tetragonal ZrMnCuSi2 (I-4m2, No. 119)
functional: r²SCAN with spin–orbit coupling
orbital moments (spins along [−0.16 0 1], Zr): 0.000 μB
orbital moments (spins along [−0.16 0 1], Mn): 0.012 μB
orbital moments (spins along [1 0 0.02], Zr): -0.003 μB
orbital moments (spins along [1 0 0.02], Mn): 0.023 μB

Mg2Co5CuB2 (Pbam)
functional: r²SCAN with spin–orbit coupling
orbital moments (spins along b, B): 0.001 μB
orbital moments (spins along a, B): -0.003 μB

MnCN2 (R-3m)
functional: r²SCAN with spin–orbit coupling
orbital moments (spins along c, Mn): 0.002 μB
orbital moments (spins along a, Mn): 0.002 μB

tetragonal Ti4MnPd15 (P4/mmm, No. 123)
functional: r²SCAN with spin–orbit coupling
orbital moments (spins along c, Mn): 0.013 μB
orbital moments (spins along a, Mn): 0.013 μB

Mo2FePt (Pmmm)
functional: r²SCAN with spin–orbit coupling
orbital moments (spins along b, Fe): 0.036 μB

orthorhombic Fe2Co3Al (Cmmm, No. 65)
functional: r²SCAN with spin–orbit coupling
orbital moments (spins along a, Fe): 0.048 μB
orbital moments (spins along b, Fe): 0.049 μB

Co4Ni4Pt5 (I4/m)
functional: r²SCAN with spin–orbit coupling
orbital moments (spins along c, Co): 0.068 μB
orbital moments (spins along c, Ni): 0.043 μB
orbital moments (spins along a, Ni): 0.032 μB

tetragonal VMnNi2 (P4/mmm, No. 123)
functional: r²SCAN with spin–orbit coupling
orbital moments (spins along c, Mn): 0.015 μB
orbital moments (spins along a, Mn): 0.012 μB

tetragonal NiRhPd (I4mm, No. 107)
functional: r²SCAN with spin–orbit coupling
orbital moments (spins along c, Rh): 0.063 μB
orbital moments (spins along c, Pd): 0.034 μB
orbital moments (spins along a, Rh): 0.073 μB
orbital moments (spins along a, Pd): 0.029 μB

tetragonal Ta3Mo2Fe (P4/mmm, No. 123)
functional: r²SCAN with spin–orbit coupling
orbital moments (spins along c, Mo): 0.008 μB
orbital moments (spins along a, Mo): 0.008 μB

rhombohedral Mg2Fe3Sb (R-3m, No. 166)
functional: r²SCAN with spin–orbit coupling
orbital moments (spins along c, Fe): 0.057 μB
orbital moments (spins along a, Fe): 0.079 μB

rhombohedral VMnCo4Si2 (R-3m, No. 166)
functional: r²SCAN with spin–orbit coupling
orbital moments (spins along c, Mn): 0.015 μB
orbital moments (spins along a, V): 0.007 μB
orbital moments (spins along a, Mn): 0.013 μB

hexagonal TiMnGe (P-62m, No. 189)
functional: r²SCAN with spin–orbit coupling
orbital moments (spins along c, Ti): -0.015 μB
orbital moments (spins along c, Mn): 0.010 μB
orbital moments (spins along [1 −1 0], Ti): -0.016 μB
orbital moments (spins along [1 −1 0], Mn): 0.011 μB

tetragonal KGdSe4 (P4/nbm, No. 125)
functional: r²SCAN with spin–orbit coupling
orbital moments (spins along c, Gd): 0.015 μB
orbital moments (spins along a, Gd): 0.019 μB

rhombohedral Sc2Co3Si (R-3m, No. 166)
functional: r²SCAN with spin–orbit coupling
orbital moments (spins along c, Sc): -0.007 μB
orbital moments (spins along c, Si): -0.002 μB
orbital moments (spins along a, Sc): -0.009 μB
orbital moments (spins along a, Si): -0.001 μB

hexagonal Rb3Mo2Br9 (P6_3/mmc, No. 194)
functional: r²SCAN with spin–orbit coupling
orbital moments (spins along c, Mo): -0.011 μB
orbital moments (spins along a, Mo): -0.012 μB